Calculated properties

diamond cubic Si (Fd-3m), Ag on Si's site, charge -2, spin 1/2, about C1 symmetry, nucleus: Ag with 4 Si at 2.40 to 2.44 Å, part of the defect, 2.44 Å from the atom with the most spin / r2SCAN on HSE06 geometries (remark: transition-metal guests' couplings missed their lab check; the orbital term is left out, and may be large) / axial ¹⁰⁷Ag hyperfine coupling b (A∥ = a + 2b) -15.9 MHz